Computed values

With r2SCAN, we obtain for ScMg3 (I-43m) an enthalpy of formation of 0.01 eV per atom. With r2SCAN, we obtain for Ba<sub>2</sub>Cu<sub>2</sub>O<sub>3</sub> (barium copper oxide) (C2/m, monoclinic) an enthalpy of formation of -1.83 eV per atom. Calculations on ThGe<sub>2</sub>O<sub>6</sub> (P-31m, trigonal) with r2SCAN yield an enthalpy of formation of -2.61 eV per atom. Calculations on La<sub>3</sub>CuTiS<sub>7</sub> (lanthanum copper titanium sulfide) (P6<sub>3</sub>, hexagonal) with r2SCAN yield an enthalpy of formation of -2.02 eV per atom. Calculations on Zr<sub>3</sub>V<sub>2</sub>As<sub>3</sub> (zirconium vanadium arsenide) (P4/nmm, tetragonal) with r2SCAN+rVV10 yield an enthalpy of formation of -1.06 eV per atom. With r2SCAN, we obtain for the Zr-Be-Bi compound ZrBeBi (Cmcm, orthorhombic) an enthalpy of formation of -0.34 eV per atom. Calculations on ordered Ba<sub>0.5</sub>Sr<sub>0.5</sub>Pd (Fm-3m, cubic) with r2SCAN yield an enthalpy of formation of -0.50 eV per atom. With r2SCAN+rVV10, we obtain for SbO(PO4) (C2/c) an enthalpy of formation of -1.99 eV per atom. Calculations on Na<sub>2</sub>ZrP<sub>2</sub> (sodium zirconium phosphide) (P-3m1, trigonal) with r2SCAN yield an enthalpy of formation of -0.80 eV per atom. Calculations on PbGaNbO<sub>6</sub> (lead gallium niobium oxide) (P312, trigonal) with r2SCAN+rVV10 yield an enthalpy of formation of -2.03 eV per atom. Calculations on Li<sub>3</sub>AlS<sub>3</sub> (lithium aluminum sulfide) (C2/c, monoclinic) with r2SCAN+rVV10 yield an enthalpy of formation of -1.48 eV per atom. Calculations on Cd<sub>4</sub>SF<sub>6</sub> (Fd-3m, cubic) with r2SCAN yield an enthalpy of formation of -2.13 eV per atom. With r2SCAN+rVV10, we obtain for CdAu<sub>2</sub>I<sub>4</sub> (cadmium gold iodide) (I4<sub>1</sub>/a, tetragonal) an enthalpy of formation of -0.28 eV per atom. Calculations on Li<sub>2</sub>SiS<sub>3</sub> (Cmc2<sub>1</sub>, orthorhombic) with r2SCAN+rVV10 yield an enthalpy of formation of -1.21 eV per atom. With vdW-DF3-opt2, we obtain for BaTeO<sub>3</sub> (P2<sub>1</sub>/m, monoclinic) an enthalpy of formation of -2.10 eV per atom. Calculations on ScTiPt2 (Fm-3m) with r2SCAN+rVV10 yield an enthalpy of formation of -1.02 eV per atom. Calculations on HgHf<sub>3</sub>Te<sub>2</sub> (mercury hafnium telluride) (P4/mmm, tetragonal) with r2SCAN+rVV10 yield an enthalpy of formation of -0.56 eV per atom. Calculations on LiLa<sub>2</sub>HO<sub>3</sub> (Immm, orthorhombic) with r2SCAN yield an enthalpy of formation of -2.79 eV per atom. With PBE, we obtain for RbIrGe (P4/nmm) an enthalpy of formation of -0.26 eV per atom. Calculations on BaSrAl6 (Amm2) with BEEF-vdW yield an enthalpy of formation of -0.22 eV per atom. With r2SCAN, we obtain for CaLaSi (calcium lanthanum silicide) (P6<sub>3</sub>/mmc, hexagonal) an enthalpy of formation of -0.49 eV per atom. Calculations on UNiC<sub>2</sub> (uranium nickel carbide) (P4/nmm, tetragonal) with r2SCAN yield an enthalpy of formation of -0.20 eV per atom. Calculations on Hg<sub>2</sub>GeO<sub>4</sub> (C2/c, monoclinic) with r2SCAN yield an enthalpy of formation of -0.98 eV per atom. Calculations on Tl2ZnSe4 (P1) with vdW-DF-cx yield an enthalpy of formation of -0.24 eV per atom. With r2SCAN, we obtain for ordered Cs<sub>0.5</sub>Li<sub>1.5</sub>Pt<sub>3</sub> (P-62m, hexagonal) an enthalpy of formation of -0.53 eV per atom. With r2SCAN, we obtain for CaSeO<sub>4</sub> (Cmce, orthorhombic) an enthalpy of formation of -1.81 eV per atom. In experiments on CaSeO4 (phase not stated), the formation enthalpy is -1120 kJ/mol, or -1.935 eV/atom. Calculations on HfAs (hafnium arsenide) (P-6m2, hexagonal) with r2SCAN+rVV10 yield an enthalpy of formation of -1.05 eV per atom. Calculations on CdI (cadmium iodide) (P-3m1, trigonal) with r2SCAN+D4 yield an enthalpy of formation of -0.50 eV per atom. With HSE06, we obtain for B1 BaO an enthalpy of formation of -2.56 eV per atom. In experiments on it, the formation enthalpy is -558 kJ/mol (298 K). Calculations on Ce2PON (P3m1) with r2SCAN yield an enthalpy of formation of -2.27 eV per atom. Calculations on Na2PdCl6 (R-3) with HSE06+D3 yield an enthalpy of formation of -1.21 eV per atom. With r2SCAN, we obtain for YRuSi (yttrium ruthenium silicide) (P4/nmm, tetragonal) an enthalpy of formation of -0.88 eV per atom.